DFT results

Formula	Symmetry	Method	Remark	Energy of formation [eV per atom]
Sc8SnGe3N2	Amm2	r2SCAN+SOC	doubtful: it includes the strain energy of another functional's geometry	-1.21
Ca3RhCu	No. 11	DFT (r2SCAN)	-	-0.24